First-principles data

r2SCAN+rVV10 run on K6CoSe4 in P63mc, no. 186, (11-20) surface, top layer K, then KSe finished: local moment on the cobalt atoms nearest the surface = 2.44 μB